DFT results

Crystal	Symmetry	System	Method	Remark	E_seg at the site nearest the fault plane, negative for binding [eV]
cubic C	Fd-3m, No. 227	Zr substituting for C at an intrinsic stacking fault (ISF) on (111), charge 0	HSE06 on r2SCAN geometries (VASP)	not checked against measurements; a lower structure may be missing	-0.889